First-principles data

Ca2Sn4BiSb3 (space group No. 6)
functional: PBEsol
mixing energy relative to CaSn2Bi2 and CaSn2Sb2 in the Cmcm structure: -1.705 meV per atom